Computed values

Within vdW-DF-cx, Tl$_{4}$(OH)Cl$_{3}$ [R3m, No. 160] is found to have a density of 6.25 g/cm³.

ZrNbFe$_{3}$Co [R3m, No. 160] was studied in r²SCAN, where its density equals 8.02 g/cm³, its energy above competing phases equals 84 meV/atom, its cohesive energy equals 5.23 eV/atom and its states at Fermi level equals 1.03 per eV per atom.

Ac2Cu [P-3m1] was studied in r²SCAN, where its density equals 7.95 g/cm³ and its cohesive energy equals 3.72 eV/atom.

BaHgTiSe$_{4}$ [Ama2, No. 40] was studied in r²SCAN, where its density equals 5.47 g/cm³, its energy above competing phases equals 27 meV/atom and its cohesive energy equals 3.78 eV/atom.